DFT results

tetragonal ordered RbCl0.8I0.2 (space group P4/mmm) | PBE (remark: doubtful) | directionally averaged hole effective mass (harmonic mean) 1.018 m_e
tetragonal GeZr3O8 (space group I4/mmm) | r²SCAN (remark: doubtful: the gap is so narrow that the bands may be inverted) | directionally averaged hole effective mass (harmonic mean) 1.037 m_e
Lu2CdSe4 (space group Fd-3m), +1% biaxial strain in the (110) plane | PBE | directionally averaged hole effective mass (harmonic mean) 0.281 m_e | E_strained − E_unstrained 1.779 meV atom⁻¹ | mean in-plane stress (negative in compression) 0.898 GPa
SnScSbTe4, isolated sheet | PBEsol | directionally averaged hole effective mass (harmonic mean) 0.193 m_e
m-HfO2 | PBE | directionally averaged hole effective mass (harmonic mean) 2.400 m_e
monoclinic SnZnO2 (space group Cm) | rev-vdW-DF2 (remark: doubtful) | directionally averaged hole effective mass (harmonic mean) 1.714 m_e
rhombohedral SbInSe2Te (space group R3m) | r²SCAN (remark: doubtful: the gap is so narrow that the bands may be inverted) | directionally averaged hole effective mass (harmonic mean) 0.273 m_e
hexagonal MoSeTe (space group P6_3mc) | PBE+D3(BJ) | directionally averaged hole effective mass (harmonic mean) 1.091 m_e | polycrystalline shear modulus in the Voigt-Reuss-Hill approximation 41.41 GPa | Hill-averaged Young's modulus 98.74 GPa | elastic constant C11 159.2 GPa | elastic constant C12 34.41 GPa